Computed values

1. Mn2Pd4AlSn (R-3m): r²SCAN with spin–orbit coupling magnetocrystalline anisotropy K 0.19 MJ/m³, magnetocrystalline energy 0.072 meV per magnetic atom, magnetic anisotropy field HK 0.57 T, magnetic hardness parameter √(K/(μ₀M_s²)) 0.59, upper bound on (BH)_max 135 kJ/m³, spin magnetization 0.82 T